First-principles data

Task: estimate the GGA-PBEsol result for CrRu$_2$Be (Fm$\bar{3}$m).
Answer: V/N 11.6 Å³/atom